Within DFT (PBE), Ba2LaO6Ta (space group R-3) ((0001) plane strained biaxially by +1.5%) is found to have a strain component in the direction normal to (0001) of -1.356 %. Li8O6V (space group R-3) ((0001) plane strained biaxially by +0.75%) was studied in DFT (PBEsol), where its strain component in the direction normal to (0001) equals -0.479 %. Within PBE+D3(BJ), SSe5Sn3 (space group P3m1) ((0001) plane strained biaxially by +2%) is found to have a strain component in the direction normal to (0001) of -2.425 %. Al9Sr5 (space group R-3m) ((0001) plane strained biaxially by -1%) was studied in DFT (PBE), where its strain component in the direction normal to (0001) equals 0.460 %. Within r2SCAN meta-GGA, HfN3NbZr (space group P3m1) ((0001) plane strained biaxially by +2.4%) is found to have a strain component in the direction normal to (0001) of -2.144 %. Within DFT (PBE), NbWAl10 (space group P312) (+1.5% biaxial strain in the (0001) plane) is found to have a strain component in the direction normal to (0001) of -0.811 %. Within DFT (PBEsol), Cu3S2Se (space group P-6m2) ((0001) plane strained biaxially by -3%) is found to have a strain component in the direction normal to (0001) of 1.598 %. Within DFT (PBE), MgCuZn4O6 (space group P3m1) (-1.5% biaxial strain in the (0001) plane) is found to have a strain component in the direction normal to (0001) of 1.461 %. Within DFT (PBE), ordered KTa0.5Nb0.5O3 (space group R3m) ((0001) plane strained biaxially by +0.75%) is found to have a strain component in the direction normal to (0001) of -0.359 %. In2Ga2SSe3 (space group P3m1) (-3% biaxial strain in the (0001) plane) was studied in PBE+D3(BJ), where its strain component in the direction normal to (0001) equals 1.692 %. Within DFT (PBE), AlIn2N3 (space group P3m1) ((0001) plane strained biaxially by +2%) is found to have a strain component in the direction normal to (0001) of -1.266 %. Within rev-vdW-DF2, W2Se3Te (space group P3m1) (+0.5% biaxial strain in the (0001) plane) is found to have a strain component in the direction normal to (0001) of -0.232 %. Within DFT (PBE), hexagonal perovskite caesium magnesium chloride ((0001) plane strained biaxially by -4.5%) is found to have a strain component in the direction normal to (0001) of 0.839 %. Within DFT (PBEsol), FeIr3Sn4 (space group R3) ((0001) plane strained biaxially by +2.4%) (remark: not the ground state) is found to have a strain component in the direction normal to (0001) of -3.550 %. Within DFT (PBEsol), niobium monophosphide (space group P-6m2) ((0001) plane strained biaxially by +1.5%) is found to have a strain component in the direction normal to (0001) of -1.121 %. Pt2Si3 (space group P63/mmc) ((0001) plane strained biaxially by -1.6%) was studied in DFT (PBE), where its strain component in the direction normal to (0001) equals 0.971 %. Within DFT (PBE), ordered Sc0.5In0.5N (space group P3m1) ((0001) plane strained biaxially by +1.2%) is found to have a strain component in the direction normal to (0001) of -1.467 %. AsFe6Sn (space group P-6m2) ((0001) plane strained biaxially by -2%) was studied in DFT (PBE), where its strain component in the direction normal to (0001) equals 1.554 %. Within DFT (PBEsol), 4H-carborundum ((0001) plane strained biaxially by -0.5%) is found to have a strain component in the direction normal to (0001) of 0.106 %. Within r2SCAN meta-GGA, Sn2SiGe3 (space group P3m1) (-1.5% biaxial strain in the (0001) plane) is found to have a strain component in the direction normal to (0001) of 0.498 %. Within DFT (PBEsol), ordered Cd0.5Zn0.5Se (space group R3m) ((0001) plane strained biaxially by +3%) is found to have a strain component in the direction normal to (0001) of -2.229 %. Within DFT (PBE), ordered AlSb0.5As0.5 (space group R3m) ((0001) plane strained biaxially by -2.4%) is found to have a strain component in the direction normal to (0001) of 1.238 %. C9Si3Sn4 (space group P3m1) ((0001) plane strained biaxially by +2.4%) was studied in rVV10, where its strain component in the direction normal to (0001) equals -0.348 %. N5Nb2TaZr2 (space group R3m) ((0001) plane strained biaxially by -0.75%) was studied in DFT (PBEsol), where its strain component in the direction normal to (0001) equals 0.789 %. Within PBE+D3(BJ), bismuth tellurium chloride (space group P63mc) ((0001) plane strained biaxially by +1%) is found to have a strain component in the direction normal to (0001) of -1.173 %. Within DFT (PBEsol), LaY3O6 (space group R3) (+1.2% biaxial strain in the (0001) plane) is found to have a strain component in the direction normal to (0001) of -1.287 %. Within DFT (PBE), wurtzite CdS (space group P63mc) (+1.5% biaxial strain in the (0001) plane) is found to have a strain component in the direction normal to (0001) of -1.344 %. W2SeTe3 (space group P3m1) (-1.6% biaxial strain in the (0001) plane) was studied in rev-vdW-DF2, where its strain component in the direction normal to (0001) equals 0.793 %. ordered Sn0.25Ge0.25Si0.5O2 (space group P3) ((0001) plane strained biaxially by +2.4%) was studied in r2SCAN meta-GGA, where its strain component in the direction normal to (0001) equals -0.743 %. Be3CS (space group P3m1) ((0001) plane strained biaxially by -2.4%) was studied in PBE+D3(BJ) (remark: doubtful), where its strain component in the direction normal to (0001) equals -0.775 %. hexagonal disodium carbonate ((0001) plane strained biaxially by +3%) was studied in DFT (PBE), where its strain component in the direction normal to (0001) equals -2.919 %. Bi2Te3 (space group R-3m) (+0.75% biaxial strain in the (0001) plane) was studied in PBE+D3(BJ), where its strain component in the direction normal to (0001) equals -0.813 %.